RbLa2CuSe3S (Cmcm, No. 63) by r²SCAN+rVV10 shifted to the HSE06 gap → RI (long-wavelength limit) 2.44, electronic dielectric constant 5.96, refractive index n (λ = 589 nm) 2.65, long-wavelength birefringence 0.104, optical birefringence at 589 nm 0.153, photon energy at which the direct absorption coefficient reaches 1 μm⁻¹ 2.80 eV
Cs2Ag3Br5 (C2/m, No. 12) by r²SCAN+rVV10 → principal EFG component Vzz at the Cs site 3.51 ×10²¹ V/m², ηQ(Cs) 0.98, magnitude of e²qQ/h at the Cs site 0.291 MHz, highest Cs NQR frequency 0.056 MHz